Calculated properties

* bare Co(0001), bis(cyclopentadienyl)cobalt adsorbed on a full inhibitor layer of acetylacetone (enol) (bound by Hacac → C5H7O2* + ½ H2; 2.7 per nm²), less one molecule per cell,, 1.47 nm² cell: r2SCAN+rVV10 shortest C–Co distance between the molecule and the surface (C in the molecule, Co in the surface) 2.31 Å, h(Co) of the precursor above the uppermost heavy atom of the unperturbed layer 1.1 Å, net Bader charge on the adsorbed molecule -0.03 e